* gaseous InF(NH2), name: amidofluoroindium: G0W0@ωB97X-D3(BJ)//ωB97X-D3(BJ) (remark: not checked against measurements) ionization energy of occupied level 7, counted from the highest, degenerate levels grouped 14.4 eV, ionization energy of occupied level 8, counted from the highest, degenerate levels grouped 14.9 eV, ionization energy of occupied level 9, counted from the highest, degenerate levels grouped 16.3 eV, ionization energy of occupied level 10, counted from the highest, degenerate levels grouped 24.7 eV, ionization energy of occupied level 11, counted from the highest, degenerate levels grouped 25.2 eV, ionization energy of occupied level 12, counted from the highest, degenerate levels grouped 26.6 eV
* β-gallium sesquioxide, (Ge_Ga–Ti_Ga) defect complex, charge +1, spin 1/2, on the Ga site with 4 O at a mean 1.84 Å and the Ga site with 6 O at a mean 2.00 Å, about C1 symmetry, nucleus: Ga with 4 O at 1.82 to 1.88 Å, 3.32 Å from the atom with the most spin: r2SCAN on HSE06 geometries ⁶⁹Ga quadrupolar coupling constant CQ 23.7 MHz, net spin within the atom's Voronoi cell 0.004 electrons
* zinc-blende ZnSe in F-43m, (N_Se–V_Zn) defect complex, charge -2, C3v symmetry, local vibrational mode: the highest of 2, 2-fold degenerate: r²SCAN harmonic ¹⁴N → ¹⁵N isotope shift for the defect N atom -17.2 cm^-1
* surface-fluorinated monoclinic HfO2(001) bearing 7.6 bridging fluorine atoms per square nanometer, C atom (in C6H15O3Si; bonded to 2 H, O and C; one of 3 alike) of reacted Si(OEt)4 (split into C6H15O3Si (on Hf and O) and C2H5O (on Hf)), coverage 0.95 per nm²: r2SCAN on r2SCAN+rVV10 geometries (remark: one of several forms of this termination; the surface is metastable, as it has a lower form; other products may be lower) Bader atomic charge q(C) in the electronic ground state 0.46 e, net Bader charge of the core-ionized carbon atom, core-hole charge included -0.57 e, extra electrons in the adsorbate's Bader volumes with the core hole relative to the ground state (overestimate of charge transfer) 0.11, spread of the C 1s initial-state shifts across like atoms (highest minus lowest) 0.12 eV
* In-Ga-Zn oxide (amorphous, 3:2:1 metal atomic ratio), O atom (bonded to 2 In and 2 Ga; to 1 In and 2 Ga without the defect; 2.71 Å from the defect) at interstitial H (charge -1; as H on metal; nearest metals In at 1.8 Å, In at 1.9 Å, Ga at 2.9 Å, Ga at 3.0 Å and Ga at 3.1 Å): LAK on r2SCAN geometries (remark: such values missed their lab check; a learned potential made the glass; usually not the lowest form at this charge; includes a lasting rearrangement of the glass) ¹⁷O quadrupole coupling C_Q (eQV_zz/h) 2.09 MHz
* In-Ga-Zn oxide (amorphous, 1:4:1 metal atomic ratio), Ga atom (bonded to 4 O; 3.68 Å from the defect) at an O vacancy holding one H (charge +1; as H on metal; the missing O was bonded to 1 In and 2 Ga; nearest metals Ga at 2.1 Å, In at 2.5 Å, Ga at 2.6 Å, Ga at 3.2 Å and Ga at 3.4 Å): LAK on r2SCAN geometries (remark: such values missed their lab check; a learned potential made the glass) ⁷¹Ga quadrupole coupling constant (C_Q) 20.2 MHz
* amorphous In-Ga mixed oxide with a molar In-to-Ga ratio of 3:1, O atom (bonded to 3 In and 1 Ga at 2.10 to 2.25 Å), defect-free, quenched sample 8: r2SCAN with semicore states (remark: such values missed their lab check; a learned potential made the glass) ¹⁷O quadrupole coupling C_Q (eQV_zz/h) 1.92 MHz
* ML MoS2 with 1/16 of its upper-layer S sites vacant, etch step SF4(g) → F (on 3 Mo) + SF3 (near the surface, with no covalent bond to it) (SF4 breaking its S-F bond), 1.40 nm² cell: r2SCAN+rVV10 (remark: the path was followed in a higher electronic state) ΔE_ZPE for forming the product from the separated reactants -0.06 eV
* wurtzite-type ZnO containing Sc at 8.33% of cation sites and charge-balancing cation vacancies at 4.17% of cation sites, stress-free, one quasi-random Zn42Sc4O48 cell, single domain: DFT-LDA (remark: not checked against measurements) e31 piezoelectric coefficient -0.57 C/m2, e15 piezoelectric coefficient -0.42 C/m2, clamped-film piezoelectric coefficient e31,f -1.75 C/m2
* wurtzite-phase Al0.67Sc0.33N in which 4.17% of the anions are replaced by carbon and 4.17% by oxygen, stress-free, one quasi-random Al32Sc16C2N44O2 cell, uniform polarization reversal through the layered hexagonal structure: r2SCAN+rVV10 mean anion displacement relative to the cations 0.989 angstrom, Z* of an anion averaged over its travel -3.02 e
* lone Ga adatom on a suspended 1H-MoS2 sheet, one layer thick, where the three S columns around one ring are vacant: r2SCAN+rVV10 (remark: this method missed its lab check) depth of the deepest binding site below the free-atom energy (positive if bound) 3.62 eV, energy of the transition state for crossing the sheet, with the free atom as zero -2.70 eV, energy at the most stable site relative to bulk Ga -0.58 eV, energy of the penetration transition state referenced to bulk Ga 0.33 eV, ΔE_min (ref. adatom on pristine sheet) -2.20 eV, energy relative to an adatom on the pristine sheet at the transition state for passing through -1.28 eV
* the reaction AlCpCl* → AlCl* + (Cp)* on Al-terminated D023-ZrAl3(110): rev-vdW-DF2 (remark: this method missed its lab check) energy barrier for the surface reaction from the adsorbed initial state 0.35 eV
* bare monoclinic-phase ZrO2 (-111) substrate, O atom (in ClOS; bonded to S, and to Zr of the surface) of reacted SOCl2 (split into ClOS (on O and Zr) and Cl (on Zr)), coverage 0.75 per nm²: r2SCAN ΔSCF on r2SCAN+rVV10 geometries (remark: its lab check passed, but had no case like this; other products may be lower) O 1s core ionization energy (relative to the vacuum level of the surface with no adsorbate, calibrated using one experimental peak) 537.59 eV, O 1s CLS relative to the substrate component 2.44 eV, O 1s XPS shift due to initial-state effects, measured from the substrate's own peak 1.83 eV, ΔBE_final(O 1s) vs. substrate peak 0.61 eV
* Al0.67Sc0.33N (wurtzite), Ca content 8.33% and Hf content 8.33% of cation sites, stress-free, one quasi-random Al24Sc16Hf4Ca4N48 cell, lowest unconstrained path found for polarization reversal in 48 formula units: HSE06 on r2SCAN+rVV10 geometries (remark: not checked against measurements) polarization switching barrier 37.6 meV per formula unit
* reaction Sc(Me-amd)Cp2* → Sc(Me-amd)(Cp)* + (Cp)* on Al/Sc-terminated Al3Sc(111) precovered with 15.3 Al per nm², 2.03 nm² cell, Me-amd: N,N'-dimethylacetamidinate: harmonic transition-state theory on r2SCAN+rVV10//rev-vdW-DF2 (remark: the same calculation in rev-vdW-DF2 missed its lab check on clean surfaces' barriers; the surface itself rearranges; the layer rearranges into a higher form than its reference, and a lower one may exist; the path may rise further; only an estimate, as no saddle converged; may be too fast, as any rise to the separated fragments isn't counted) base-10 logarithm of the forward reaction rate constant in s⁻¹ at 200 °C 1.7, base-10 logarithm of the forward reaction rate constant in s⁻¹ at 300 °C 3.4, base-10 logarithm of the forward reaction rate constant in s⁻¹ at 400 °C 4.6, log10 of the reactive uptake coefficient per gas-surface collision at T = 300 °C -8.3
* zirconium(IV) silicate in I4_1/amd, point defect Be_Zr: DD-RSH-CAM highest stable defect charge state 3 e, lowest charge state that is stable -2 e
* lone Fe ad-atom on Ru(10-10): GGA-PBEsol (remark: the saddle is unconfirmed) dTS(ad–Ru), shortest, lowest-barrier hop 2.23 angstrom, saddle-point height over the outermost atom of the clean surface, lowest-energy hopping path 1.41 angstrom, Bader charge at the saddle point for the most favorable hop 0.34 e, abs(μ_spin) on the adatom (Hirshfeld, easiest-hop saddle) 3.09 μ_B
* dissociation of adsorbed CH3OH into adsorbed CH3O and H on Cl-precovered Rh(211) (5.6 Cl atoms per nm²), 1.07 nm² cell: harmonic transition-state theory on optB88-vdW//rev-vdW-DF2 (remark: the same calculation in rev-vdW-DF2 missed its lab check on clean surfaces' barriers; any barrier to entering the layer is left out) log10 of the reactive sticking coefficient at 300 °C, neglecting site blocking by the layer -3.8
* bare (111)-oriented copper surface, C atom (bonded to 2 H, N and C) of intact adsorbed (3-dimethylaminopropyl)dimethylindium, coverage 1.14 per nm²: r2SCAN on r2SCAN+rVV10 geometries (remark: partly dissociated, with a bond stretched by over 18%; at best metastable, as a reacted form is lower) Bader atomic charge q(C) in the electronic ground state 0.32 e, net Bader charge of the core-ionized carbon atom, core-hole charge included -0.77 e, extra electrons in the adsorbate's Bader volumes with the core hole relative to the ground state (overestimate of charge transfer) 0.49
* clean Ag(111) surface after uptake of 13.9 H atoms/nm², 0.86 nm² cell: r2SCAN+rVV10 (remark: from a provisional projection) average H-Ag ICOHP for added H at an fcc hollow site bonded to 3 Ag -1.23 eV, average H-Ag bond order (ICOBI) for added H at an fcc hollow site bonded to 3 Ag 0.17
* beta-trisilicon tetranitride, point defect Tc_Si, charge 0, spin 1/2, about Cs symmetry, nucleus: Si with 4 N at 1.72 to 1.73 Å, 5.32 Å from the atom with the most spin, mean of 2 alike: PBEsol on HSE06 geometries (remark: the isotropic part lacks core polarization) A_iso(²⁹Si) -3.50 MHz, anisotropic part b of the silicon-29 hyperfine interaction (where A∥ = a + 2b) -0.36 MHz
* diamond-cubic germanium in Fd-3m, (Ga_Ge–S_Ge) defect complex, net spin 0 μB at charge +1 and 1 μB at charge 0: DD-r2SCAN (remark: depends on the cell's size; such values missed their lab check) emission FWHM at 0 K for electron capture in charge state +1 0.04 eV, PL FWHM (0 K, hole capture, initial charge 0) 0.05 eV
* intermediate of the gas-phase ligand exchange Hf(N(CH3)2)4 + BCl3 → Hf(N(CH3)2)3Cl + BCl2N(CH3)2, singlet, with both the old and the new bonds: ωB97X-D3(BJ) entropy difference ΔS vs. free reactants (298 K, 1 bar) -217.2 J/(mol K), d(Hf–Cl) of the additional bond between the reactants 2.81 angstrom, MBO(Hf–Cl) for the additional bond between reactants 1 and 2 0.32, net charge of the first reactant fragment from Hirshfeld population analysis 0.12 e
* IrO2 in P42/mnm, Be on Ir's site: PBEsol on r2SCAN geometries (remark: not checked against measurements) solution energy of Be relative to bulk Be and bulk Ir -2.48 eV